Simulation summary

formula & space group & method & electronic density of states at the Fermi level N(EF) [per eV per atom] & Sommerfeld parameter γ from the bare DOS at EF [mJ/(mol K²)] \\
\hline
hexagonal Ba2Rh & P63mc, hexagonal & r2SCAN+rVV10 & 0.47 & 3.33 \\